r2SCAN predicts that hydrogen interstitial (H_i) in a-In-Ga-Zn-O with In:Ga:Zn = 1:3:6 (remark: a learned potential made the glass; not checked against measurements; the RPA puts such levels lower in energy) has an inter-sample SD of the (+1/-1) defect transition level from each charge state's minimum-energy site (non-hydride configurations excluded at q = -1) of 0.17 eV.
DD-PBE0 predicts that hydrogen interstitial (H_i) in a-In-Ga-Zn-O with In:Ga:Zn = 2:1:2 (remark: a learned potential made the glass; not checked against measurements) has an inter-sample SD of the (+1/-1) defect transition level from each charge state's minimum-energy site (non-hydride configurations excluded at q = -1) of 0.07 eV.
DD-PBE0 gives O-site vacancy in amorphous quaternary In–Ga–Zn–O, In:Ga:Zn = 2:1:1 (remark: a learned potential made the glass; not checked against measurements) a std. dev. over samples of the +2/0 transition energy level, most stable site for each charge of 0.14 eV.
DD-PBE0 gives O vacancy in amorphous In–Ga–O with a cation ratio In:Ga of 1:1 (remark: a learned potential made the glass; not checked against measurements) a std. dev. over samples of the +2/0 transition energy level, most stable site for each charge of 0.12 eV.
r2SCAN predicts that an O vacancy in amorphous In-Ga-Zn oxide (In:Ga:Zn = 3:1:1) (remark: a learned potential made the glass; not checked against measurements; the RPA puts such levels lower in energy; some of its traps are shallow in r2SCAN, and may ionise in a larger cell) has a std. dev. over samples of the +2/0 transition energy level, most stable site for each charge of 0.22 eV.